Computed values

DFT (PBEsol) predicts that randomly distributed Co vacancies in CoSi (cobalt monosilicide) in P2₁3, cubic (3.1 per 100 lattice sites, or 6% of the Co sites) has a typical dNN(Co–Co) of 2.68 Å, a typical nearest-neighbor distance from Co to Si of 2.29 Å and a typical dNN(Si–Si) of 2.69 Å.